When InS (β, orthorhombic, Pnnm) is measured, the band gap is 2.07 eV (indirect). HSE06 predicts that InS (space group P-3m1, #164) has a calculated E<sub>gap</sub> of 1.5 eV.
HSE06 predicts that CaP<sub>3</sub>NOF<sub>18</sub> (space group P3, #143) has a calculated E<sub>gap</sub> of 5.1 eV.
r2SCAN+rVV10 predicts that LaPrTe<sub>2</sub> (space group R-3m, #166) (remark: 4f levels left out) has a calculated E<sub>gap</sub> of 0.0 eV.
r2SCAN+rVV10 predicts that RbSbS<sub>2</sub> (space group C2/c, #15) has a calculated E<sub>gap</sub> of 1.9 eV.
HSE06 gives As2Cl5 (space group P-1) a calculated E<sub>gap</sub> of 2.6 eV.
r2SCAN+rVV10 gives P<sub>4</sub>Se<sub>3</sub> (space group Pnma, #62) a calculated E<sub>gap</sub> of 2.2 eV.
r²SCAN gives InMo<sub>2</sub>Se<sub>4</sub> (space group R-3m, #166) a calculated E<sub>gap</sub> of 0.0 eV.
HSE06 predicts that CaGeN<sub>2</sub> (space group R-3m, #166) has a calculated E<sub>gap</sub> of 3.2 eV.
Experimentally, Ta2O5 (phase not stated) has a band gap of 3.85 eV (crystalline). r2SCANh gives Ta<sub>2</sub>O<sub>5</sub> (space group C2, #5) a calculated E<sub>gap</sub> of 3.7 eV.
HSE06 predicts that Hg5CdS6 (space group Cm) has a calculated E<sub>gap</sub> of 0.6 eV.
r2SCAN+rVV10 predicts that Sr<sub>7</sub>Bi<sub>3</sub>O<sub>2</sub> (space group I4/mmm, #139) has a calculated E<sub>gap</sub> of 0.0 eV.
In the lab, RuAsP (phase not stated) shows an optical gap of 0.8 eV (298 K, approximate, sintered powder, diffuse reflectance). HSE06 gives RuAsP (space group Pmn2<sub>1</sub>, #31) a calculated E<sub>gap</sub> of 1.0 eV.